First-principles data

Rh2ZnAl (space group P4/mmm) was studied in r2SCAN, where its ρ_calc equals 9.37 g/cm3, its energy relative to the most stable decomposition products equals -10 meV/atom, its atomization energy per atom equals 4.85 eV/atom and its electronic DOS g(EF) equals 0.26 per eV per atom.
NiNb4Se8(0001) (space group P63/mmc) was studied in r²SCAN+rVV10, where its work function φ equals 5.0 eV.
Within r2SCAN, the (011) surface of KNaBi2Ti4O12 (space group Amm2) is found to have a γ_surf of 1.0 J m⁻².
Within r2SCAN, Mn3FeGe2 (space group Amm2) is found to have a net magnetic moment μ of 0.0 Bohr magnetons per atom.
Within r²SCAN+rVV10, Bi3InTe4 (space group Pm) is found to have an atomic volume of 34 Å3/atom.
Within r2SCAN, SrCu2Ga3 (space group P6/mmm) is found to have a ρ_calc of 6.69 g/cm3, an energy relative to the most stable decomposition products of 43 meV/atom, an atomization energy per atom of 3.34 eV/atom and an electronic DOS g(EF) of 0.26 per eV per atom.
Within r²SCAN+rVV10, NiAs-type niobium monosulfide (space group P63/mmc) is found to have a ρ_calc of 6.70 g/cm3, an energy relative to the most stable decomposition products of 48 meV/atom, an atomization energy per atom of 6.04 eV/atom and an electronic DOS g(EF) of 0.67 per eV per atom.
Within r2SCAN, PrYAl6 (space group P-6m2) is found to have a ρ_calc of 3.95 g/cm3, an energy relative to the most stable decomposition products of 8 meV/atom and an electronic DOS g(EF) of 0.32 per eV per atom.
Mn2Ni(013) (space group Immm) (slab: large) was studied in r2SCAN, where its energy of oxygen adsorption with the regularized-restored SCAN (r²SCAN) functional equals -1.459 eV.
MgCdSe2 (space group P-4m2) was studied in r2SCAN, where its enthalpy of formation equals -1.1 eV/atom.
Nd10In3Te3 (space group P-62m) was studied in r²SCAN+rVV10 (remark: 4f moments left out; the magnetic order is undecided), where its net magnetic moment μ equals 0.0 Bohr magnetons per atom.
The S interstitial (S_i) in Co4Ni3 (space group P63/m) was studied in r2SCAN, where its binding energy Eb of one inserted S atom equals -2.33 eV, its relaxation volume Ω_rel of an interstitial sulfur atom equals 19.3 Å^3 and its net cell magnetic moment change ΔM for one added S atom equals -0.79 Bohr magnetons.